formula & space group & system & theory & remark & result \\
\hline
TaNbSi2C4 & P3m1 & 1 + 1 superlattice & PET-OMAD-S (machine-learned potential) & - & bulk modulus B$_{0}$ 198 GPa \\
PtTe & - & nanosheet, two monolayers stacked with a 180° twist, tellurium above tellurium & rev-vdW-DF2 & - & work function 4.78 eV \\
orthorhombic Pt$_{2}$NiCoFe$_{4}$ & Pmmm & superlattice, 1/1 stacking & EAM (force field) & - & bulk modulus B$_{0}$ 168 GPa \\
NbSeTe & - & nanosheet & LDA & doubtful & work function 5.22 eV \\
Mg3O2Se & P-3m1 & - & PBE & - & calculated bandgap 0.00 eV \\
orthorhombic NiCoSi$_{2}$ & Pmm2 & - & PBEsol & - & ΔH$_{f}$ -0.56 eV per atom \\
orthorhombic ordered Ta$_{0.5}$Nb$_{1.5}$BiP & Pmm2 & - & PBEsol & - & calculated density 10.27 g/cm³; mean nearest-neighbour distance 2.640 angstrom; lattice constant a 3.483 angstrom; b 3.514 angstrom; unit-cell edge length c 12.41 angstrom; average distance d$_{avg}$ from Bi to the 6 nearest atoms 2.811 angstrom \\
GaBP2O8 & P-4 & 1 + 1 superlattice & SevenNet-0+D3(BJ) (machine-learned potential) & - & cell volume per atom 12.3 Å3/atom \\